Computed values

Compound & Symmetry & System & Theory & Remark & Result \\
\hline
HgBa₂O₂Br₂ & C2/m & S_Br center, 1 in every 8 substituted & r²SCAN & - & total spin magnetic moment of the cell 1 μ_B; highest spin moment of any atom 0.724 μ_B \\
hollandite Cr₄KO₈ & - & neutral Nᵢ center, pure-element reservoirs, 26-atom supercell & r²SCAN+rVV10 & doubtful: it includes the strain energy of another functional's geometry & defect formation energy 3.8 eV \\